Simulation summary

We ran HSE on the (10$\bar{1}$0) surface of trigonal Sr$_2$PtIn$_6$ in P$\bar{3}$m1 (22.8 Å thick layer) and found that its theoretical energy gap is 0.00 eV.
When Pb substituting for Mo (8-fold site) in Mo5Ge3C in P63/mcm (1 in 20) is calculated with r²SCAN, the cell length a is 7.452 Å, the cell length c is 5.381 Å, the avg. dopant–NN distance (8 neighbors) is 2.771 Å and the change in cell volume per atom is 2.496 %.
When a neutral C-site vacancy (site 6 of 7) in orthorhombic Hf$_4$Nb$_2$TiC$_7$ in Imm2 (cell size N$_{atoms}$ = 28) is calculated with SG4, the density of states within about 0.4 eV of the Fermi energy is 0.244 states/eV per atom.
When a sheet of ScPS4 in P-1 (2 layers) is calculated with r2SCAN+D3(BJ), the electron affinity is 4.54 eV.
When tetragonal ordered Hf$_{0.5}$Ti$_{0.5}$Al in P4/mmm is calculated with GGA-PBEsol, the density of states within about 0.4 eV of the Fermi energy is 0.803 states/eV per atom.
When the (001) surface of Sc2Pd2Ga in Immm (11.5 Å film) is calculated with PBEsol+D3(BJ)+SOC, the WF is 2.82 eV.
We ran HSE06+D3 on trigonal As$_2$Se$_3$ in P$\bar{3}$m1 and found that its theoretical direct gap E$_g$,dir is 1.017 eV and its hole conductivity effective mass (directional harmonic mean) is 0.418 m0. In experiments on As2Se3 (phase not stated), the smallest direct gap is 2.2 eV (single crystal, optical absorption and photoconduction).
When As substituting for Bi in tetragonal InBi in P4/nmm (1 out of 16) is calculated with DFT-LDA, the density of states within about 0.4 eV of the Fermi energy is 0.353 states/eV per atom.